DFT results

| formula | space group | theory | result |
|---|---|---|---|
| C4H18CaCl2O8 | C2/c | r²SCAN+rVV10 | DOS effective mass m_d* of the conduction band 0.75 m0; conduction-band effective DOS at 300 K 1.6e+19 per cm³; energy difference between the first and second conduction bands 0.94 eV; m_h 18 m0; density of states effective mass of holes 14 m0; effective density of states in the valence band at 300 K 1.3e+21 per cm³ |
| triclinic C16H12ClN3S | No. 2 | HSE06 | calculated electronic band gap 2.88 eV |
| tetragonal Pt6HfSb | No. 123 | r²SCAN | electronic density of states at the Fermi level N(E_F) 0.41 per eV per atom |
| orthorhombic MgBaGe2 | No. 62 | r²SCAN | single-crystal elastic constant C11 81.9 GPa; single-crystal elastic constant C12 36.7 GPa; single-crystal elastic constant C13 24.5 GPa; single-crystal elastic constant C22 62.3 GPa; single-crystal elastic constant C23 22.0 GPa; single-crystal elastic constant C33 102 GPa |
| monoclinic Au6Cu2Pt | No. 12 | r²SCAN | reflectance (λ = 450 nm) 52 %; reflectance (λ = 550 nm) 58 %; reflectance (λ = 633 nm) 63 %; reflectance (λ = 650 nm) 65 % |
| rhombohedral Ni9Sc2Ca | No. 166 | r²SCAN | E_form -0.31 eV/atom |
| monoclinic PuLaTl2S4 | No. 10 | r²SCAN+rVV10 | Pu 6d electron count per atom (filled states) 2.0; Pu 5f electron count per atom (filled states) 5.3; VBM-referenced center of mass of the occupied Pu 5f partial DOS -0.56 eV; S 3p electron count per atom (filled states) 4.6; VBM-referenced center of mass of the occupied S 3p partial DOS -2.65 eV |
| wurtzite indium bismuthide | - | r²SCAN+rVV10 | PDOS(E_F) of indium 5s orbitals per eV per atom of In 0.001; PDOS(E_F) of indium 5p orbitals per eV per atom of In 0.007; PDOS(E_F) of bismuth 6s orbitals per eV per atom of Bi 0.001; PDOS(E_F) of bismuth 6p orbitals per eV per atom of Bi 0.033 |